First-principles data

[PBEsol] B20 MnSi: formation energy = -0.58 eV per atom; vs experiment: formation enthalpy = -14.48 kcal/mol (298 K)
[r2SCAN+rVV10] orthorhombic Ga3P2Sb (010) in Imm2, no. 44, slab thickness = 6.1 Å: work function φ = 4.76 eV
[PBE+D3(BJ)] Pt3Se4Te2 in P3m1, sheet, 2 layers: electronic DOS in a window of about ±0.2 eV centered on the Fermi energy = 0.298 states/eV per atom
[PBE] monoclinic TiSc2SiO7 in Cm, no. 8 (remark: doubtful: it includes the strain energy of another functional's geometry): formation energy = -3.21 eV per atom
[LDA] Mg3Lu in Pm-3m, (111) surface, 5.2 Å film: surface energy γ = 0.92 J m⁻²
[rev-vdW-DF2] BaAl4 in I4/mmm, Ge substituting for Al (5-fold site), under +1.5% of biaxial strain in the (001) plane, 1 in 20 (remark: doubtful: it includes the strain energy of another functional's geometry): substitution energy E_sub = -0.05 eV
[LDA] HfTiSi4 in C2/m, (001) surface, 6.4 Å film (remark: doubtful: it includes the strain energy of another functional's geometry): surface energy γ = 1.96 J m⁻²
[WC] CsCl-type RuSi: electronic DOS in a window of about ±0.4 eV centered on the Fermi energy = 0.143 states/eV per atom
[PBE+D3(BJ)] hexagonal GaInS2 in P6_3mc, no. 186, two-dimensional structure, 2 monolayers (remark: doubtful): ionisation energy = 6.36 eV
[PBEsol] rhombohedral Si2GeSn (11-20) in R3m, no. 160, 8.2 Å layer with hydrogen surface passivation: ionisation energy = 4.56 eV
[LDA] orthorhombic GaIn2N3 (100) in Cmc2_1, no. 36, slab thickness = 5.2 Å: electron affinity χ = 4.91 eV
[LDA] tetragonal Si5GeC2 in P-42m, no. 111 (remark: doubtful: the cell and its end members may not have kept one structure): ΔH_mix relative to Si5Ge3 (P-43m) and Si5C3 (P-43m) = 154.9 meV atom⁻¹
[PET-OMat-S (machine-learned potential)] rhombohedral Al2Ru4NbTi in R-3m, no. 166: single-crystal elastic constant C44 = 97.01 GPa
[PBE] AgAu, (11-20) thin film, around 9 Å thick, {110} surface in the parent cubic setting, substitutional Li on the outermost Ag sites: electronic DOS in a window of about ±0.2 eV centered on the Fermi energy = 0.323 states/eV per atom
[PBE+D3(BJ)] monoclinic ReMoS3Se in Pm, no. 6, chlorine substitutional on sulfur (site 3 of 6), 8.33% Cl-doped (remark: doubtful: the cells may differ in a second way, such as a distortion that only some of them made, so their differences needn't come from the stated change): cell length a = 5.466 Å, b-axis lattice constant = 3.148 Å, c-axis lattice parameter = 12.58 Å, per-atom volume change ΔV/V_0 = 2.347 %
[r2SCAN+D3(BJ)] rock-salt GeC in Fm-3m, (001) surface, 19.5 Å film: work function φ = 4.62 eV
[PBE] cubic ScF3: static dielectric constant = 8.7
[PBE] CaF2-type NiSi2 (110), slab thickness = 9.5 Å (remark: doubtful: it includes the strain energy of another functional's geometry): surface energy γ = 1.07 J m⁻²
[PBEsol] monoclinic Ti2CN (010) in C2/m, no. 12, slab thickness = 4.5 Å: electronic DOS in a window of about ±0.2 eV centered on the Fermi energy = 0.400 states/eV per atom
[PBEsol] w-BN in P63mc: cell length a = 2.542 Å, c-axis lattice parameter = 4.205 Å, density ρ = 3.502 g cm⁻³, mean nearest-neighbor separation = 1.560 Å, separation of the closest pair of atoms = 1.560 Å; vs experiment: a = 2.55, c = 4.213 Å (w-BN, 298 K, X-ray structural analysis), density = 3.48 g/cm³ (wurtzite, 300 K)
[SevenNet-0 (machine-learned potential)] Ga4PAs3 in I-42m, neutral Ga-on-As antisite (site 1 of 2), 32-atom cell, from the pure elements: formation energy = 1.29 eV
[PBEsol] orthorhombic AlIn2PSb2 (010) in Imm2, no. 44, slab thickness = 11.0 Å: mean nearest-neighbor separation = 2.611 Å, slab thickness between the outermost nuclei = 9.603 Å, separation of the closest pair of atoms = 2.440 Å
[LDA] hexagonal In2SeS in P-6m2, no. 187, silicon substitutional on indium (next to 1 In and 3 Se), +0.8% equibiaxial strain parallel to (0001), Si doping level 25% (remark: doubtful): total spin moment per cell = 0.265 μB, max. atomic spin moment m_s = 0.062 μB
[r2SCAN] SnSiO4 in Pmn21 (remark: doubtful: it includes the strain energy of another functional's geometry): formation energy = -2.29 eV per atom